First-principles data

[r²SCAN molecular dynamics] uncovered TiN(100) substrate, one impact of a neutral 5 eV F atom, incident along the normal, aimed at a point 0.1 Å from the highest Ti atom, on a line that passes 0.10 Å from Ti 0.2 Å below the top and 0.10 Å from N 2.2 Å below the top, slab at 0 K (remark: not checked against measurements; one trajectory, not a mean): exit angle of the reflected F (from the normal) = 17 degrees, scattering angle of the reflected F (from its incident direction) = 163 degrees